Computed values

monoclinic C2H8IN (#12)
functional: ωB97X
calculated band gap: 9.9 eV

triclinic C5H4N2O3S2 (#2), -2.4% (001) biaxial strain
functional: CAM-B3LYP
calculated band gap: 5.9 eV

orthorhombic YScTi2V2Ir4 (#21), under biaxial strain of -4.5% in the (001) plane, other dimensions fixed
functional: HISS
calculated band gap: 0.0 eV

tetragonal Rb2CdGeSe4 (#82)
functional: HSE
calculated band gap: 2.5 eV

trigonal Hf2Nb3CrN6 (#156)
functional: HSE
calculated band gap: 0.0 eV

NbPdSi (Pnma), -1% biaxial strain in the (001) plane
functional: HSE12
calculated band gap: 0.0 eV

InGaZnO4 (R3m), +3% biaxial strain in the (11-20) plane
functional: HSE
calculated band gap: 2.6 eV
experiment: unstrained InGaZnO4 (phase not stated): band gap = 3.4 eV

cubic Cs2InSbI6 (#225)
functional: LC-ωPBE
remark: doubtful: the run may have ended in a false, metastable or unconverged electronic or spin state
calculated band gap: 5.5 eV